{"formula": "hexagonal Zr₃N₂S", "sg": "#194", "xc": "r2SCAN meta-GGA", "Re(ε) at 633 nm": -16, "ε2 at 633 nm": 25}
{"formula": "orthorhombic Y₃MgPd₂CuAl₂", "sg": "#38", "xc": "r2SCAN meta-GGA", "Re(ε) at 633 nm": -2.5, "ε2 at 633 nm": 17}
{"formula": "orthorhombic SrRh₂Ga₃ intermetallic", "sg": "#63", "xc": "r2SCAN meta-GGA", "Re(ε) at 633 nm": -6.3, "ε2 at 633 nm": 12}
{"formula": "tetragonal lanthanum rhodium iridium boride LaRh₂IrB", "sg": "#123", "xc": "r2SCAN meta-GGA", "Re(ε) at 633 nm": 8.1, "ε2 at 633 nm": 22}